DFT results

At the Eliashberg theory (on r2SCAN's linear response, with PBEsol's spin-orbit correction) level, HfZrN (space group P3m1) shows a ξ_clean (r²SCAN, incl. spin-orbit coupling correction, if any) of 37 nm, a r2SCAN λ⟨ω²⟩ with spin-orbit correction where applied of 572 meV² and a logarithmic average phonon frequency ω_log in r2SCAN, including any spin-orbit correction of 18.3 meV.